AgLa3 (P4/mmm)
functional: DFT-r2SCAN
interband ε2 (0.5 eV): 72
interband ε2 (0.75 eV): 56
interband ε2 (1 eV): 48
interband ε2 (1.25 eV): 37
interband ε2 (1.5 eV): 27
interband ε2 (2 eV): 18

Ga3ZnLa3 (C2/m)
functional: DFT-r2SCAN
states at the Fermi level: 0.57 per eV per atom

Al3CuRh2 (Cmmm)
functional: DFT-r2SCAN
plasma frequency: 5.59 eV
rms Fermi velocity: 6.37 ×10⁵ m/s
resistivity times mean free path: 11.2 ×10⁻¹⁶ Ω m²
lowest plasma frequency: 4.78 eV
highest plasma frequency: 6.07 eV
resistivity times mean free path along best axis: 9.68 ×10⁻¹⁶ Ω m²

LiGaPO4F (P-1)
functional: DFT-r2SCAN
mean Bader charge (Li): 0.92 e
mean Bader charge (Ga): 2.16 e
mean Bader charge (P): 3.89 e
mean Bader charge (O): -1.54 e
mean Bader charge (F): -0.80 e

Zn2BaK2S4 (C2/m)
functional: r2SCAN+rVV10
volume: 27.4 Å³ per atom

Al4PtIr3Y2 (P-4m2)
functional: DFT-r2SCAN
interband ε2 (3 eV): 13
interband ε2 (5 eV): 6.5

AuAcAsH (P3m1)
functional: DFT-r2SCAN
field gradient Vzz (Ac): 10.0 ×10²¹ V/m²
field gradient's asymmetry (Ac): 0.00
field gradient Vzz (As): -11.3 ×10²¹ V/m²
field gradient's asymmetry (As): 0.00
quadrupole coupling size (As): 84.9 MHz
highest NQR line (As): 42.5 MHz

KAlB4H16 (Fddd)
functional: DFT-r2SCAN
mean Bader charge (K): 0.89 e
mean Bader charge (Al): 2.46 e
mean Bader charge (B): 1.80 e
mean Bader charge (H): -0.66 e

Cs2KSn2Cl7 (I4/mmm)
functional: DFT-HSE06
calculated least direct gap: 1.89 eV
calculated band gap with spin-orbit coupling: 1.66 eV
calculated least direct gap with spin-orbit coupling: 1.66 eV

half-Heusler YPdSb (F-43m)
functional: DFT-r2SCAN
mean Bader basin volume (Y): 15.8 Å³
mean Bader basin volume (Pd): 23.2 Å³
mean Bader basin volume (Sb): 32.1 Å³

C26H34N4 (P-1)
functional: DFT-HSE06
calculated least direct gap: 2.32 eV
calculated band gap with spin-orbit coupling: 2.32 eV

SnIn2Se4 (P-42m)
functional: r2SCAN+rVV10
volume: 32.4 Å³ per atom